Computed values

[PET-MAD-S 1.6 (machine-learned potential)] Nb₅W₂ (R3̄m): bulk modulus = 144 GPa